Computed values

* Mg<sub>2</sub>Y [I4<sub>1</sub>/amd], Zr substitutional on Y, on 1 of 8 sublattice sites: r2SCAN density of states within about 0.4 eV of the Fermi level 0.865 states/eV per atom
* MnIrCoGe [F-43m], Ag substituting for Ir, 1 in 8: GAM density of states within about 0.4 eV of the Fermi level 0.382 states/eV per atom, spin polarisation near the Fermi level 27.24 %, net spin moment of the cell 41.93 μB, largest spin moment on one atom 3.638 μB
* V<sub>5</sub>S<sub>8</sub> [C2/m], Lu substitutional on vanadium (site 3 of 3), on 1 of 10 sublattice sites: r2SCAN+rVV10 density of states within about 0.4 eV of the Fermi level 0.402 states/eV per atom, spin polarisation near the Fermi level 95.69 %, net spin moment of the cell 16 μB, largest spin moment on one atom 1.980 μB
* Sc<sub>4</sub>Rh<sub>7</sub>Ge<sub>6</sub> [Im-3m], Nb substitutional on Sc, on 1 of 8 sublattice sites: r2SCAN density of states within about 0.4 eV of the Fermi level 0.408 states/eV per atom
* TaPt<sub>2</sub>SSe<sub>5</sub> [P3m1], As substitutional on S, on 1 of 4 sublattice sites: rVV10 density of states within about 0.4 eV of the Fermi level 0.327 states/eV per atom
* Ni<sub>5</sub>AlAs [P4/mmm]: r2SCAN density of states within about 0.4 eV of the Fermi level 0.369 states/eV per atom
* MgSc<sub>6</sub>Cu<sub>5</sub> [Cmmm], neutral Sc on the Cu site (site 3 of 3), supercell of 36 atoms: r2SCAN density of states within about 0.4 eV of the Fermi level 0.824 states/eV per atom
* ScHfAg<sub>4</sub> [P4/mmm], neutral missing Sc atom, supercell of 24 atoms: rMS-RPBEl density of states within about 0.4 eV of the Fermi level 0.510 states/eV per atom
* IrPdCuGa [F-43m], Sn substitutional on Ga, on 1 of 8 sublattice sites: LDA density of states within about 0.4 eV of the Fermi level 0.381 states/eV per atom
* Ba<sub>5</sub>InAl<sub>5</sub> [P-6m2], neutral C in an interstitial position, supercell of 33 atoms: HSE06 density of states within about 0.4 eV of the Fermi level 0.525 states/eV per atom
* Ti3AlC [Pm-3m], Ga substituting for Al, 1 in 8: r2SCAN+rVV10+SOC density of states within about 0.4 eV of the Fermi level 0.628 states/eV per atom
* AgCu2Al4 [R-3m]: LDA density of states within about 0.4 eV of the Fermi level 0.290 states/eV per atom
* Zr<sub>4</sub>GeP<sub>2</sub> [P2<sub>1</sub>/m], neutral missing Zr atom (next to 4 P), supercell of 28 atoms: HSE06 density of states within about 0.4 eV of the Fermi level 0.371 states/eV per atom
* VHfTaC<sub>3</sub> [P3m1], neutral missing Hf atom (site 1 of 2), supercell of 48 atoms: TM density of states within about 0.4 eV of the Fermi level 0.291 states/eV per atom
* WNi<sub>7</sub> [P-6m2], Pt substitutional on Ni (site 2 of 3), on 1 of 21 sublattice sites: PBEsol density of states within about 0.4 eV of the Fermi level 1.305 states/eV per atom
* rock-salt InP [Fm-3m], Ir substitutional on In, with 25% iridium: MGGAC density of states within about 0.4 eV of the Fermi level 0.272 states/eV per atom
* TaNi<sub>9</sub>Zn<sub>2</sub> [P4/mmm], Ga substitutional on Zn, on 1 of 8 sublattice sites: SOGGA density of states within about 0.4 eV of the Fermi level 0.966 states/eV per atom, spin polarisation near the Fermi level -26.39 %, net spin moment of the cell 6.637 μB, largest spin moment on one atom 0.376 μB
* Co<sub>2</sub>Pt<sub>2</sub>Ni<sub>3</sub> [P-1]: HSE06 density of states within about 0.4 eV of the Fermi level 0.305 states/eV per atom, spin polarisation near the Fermi level -33.46 %, largest spin moment on one atom 2.166 μB
* Sr<sub>3</sub>Cu<sub>3</sub>Zn<sub>8</sub> [Immm], Al substitutional on Zn (4-fold site), with 12.5% aluminum: MS0 density of states within about 0.4 eV of the Fermi level 0.402 states/eV per atom
* Ca<sub>2</sub>YPt<sub>9</sub> [C2/m], Sr substitutional on Ca, on 1 of 6 sublattice sites: PBEsol density of states within about 0.4 eV of the Fermi level 0.625 states/eV per atom
* MnCu<sub>4</sub>In [P6<sub>3</sub>mc], neutral Cu on the Mn site, supercell of 36 atoms: PBEsol density of states within about 0.4 eV of the Fermi level 0.374 states/eV per atom, spin polarisation near the Fermi level -3.31 %, net spin moment of the cell 19.97 μB, largest spin moment on one atom 3.916 μB
* Au<sub>12</sub>In<sub>3</sub>Sb [Fmm2]: r2SCAN density of states within about 0.4 eV of the Fermi level 0.281 states/eV per atom
* Pd<sub>9</sub>GaSn<sub>2</sub> [I4mm], neutral Ga on the Sn site (site 2 of 2), supercell of 24 atoms: HSEsol density of states within about 0.4 eV of the Fermi level 0.199 states/eV per atom
* Mo<sub>2</sub>RuAl<sub>5</sub> [P4/mmm], neutral Al on the Mo site (next to 12 Al), supercell of 32 atoms: PBEsol density of states within about 0.4 eV of the Fermi level 0.682 states/eV per atom
* ScZr<sub>2</sub>Al [P4/mmm]: r2SCAN density of states within about 0.4 eV of the Fermi level 0.955 states/eV per atom
* Ti<sub>4</sub>ZnN<sub>2</sub> [Cmcm], neutral missing N atom, supercell of 42 atoms: SG4 density of states within about 0.4 eV of the Fermi level 0.531 states/eV per atom
* ordered Hf<sub>2.5</sub>Zr<sub>1.5</sub>N [C2/c], neutral missing Zr atom (13-fold site), supercell of 40 atoms: mBEEF density of states within about 0.4 eV of the Fermi level 0.855 states/eV per atom
* ScIr2Ga4 [R-3m], neutral Ir-on-Ga antisite (10-fold site), 49-atom cell: r2SCAN density of states within about 0.4 eV of the Fermi level 0.396 states/eV per atom
* NbVO<sub>4</sub> [Cmcm]: TPSS density of states within about 0.4 eV of the Fermi level 0.423 states/eV per atom, spin polarisation near the Fermi level 99.27 %, largest spin moment on one atom 1.786 μB
* Co<sub>4</sub>PtNi<sub>3</sub> [Pmma]: N12 density of states within about 0.4 eV of the Fermi level 1.255 states/eV per atom, spin polarisation near the Fermi level -71.18 %, largest spin moment on one atom 1.661 μB
* V<sub>4</sub>MoPt<sub>5</sub> [P4/mmm]: vdW-DF-cx density of states within about 0.4 eV of the Fermi level 0.837 states/eV per atom
* CaPt<sub>2</sub>AlSi [P4/nmm], neutral C in an interstitial position, supercell of 30 atoms: r2SCAN+SOC density of states within about 0.4 eV of the Fermi level 0.373 states/eV per atom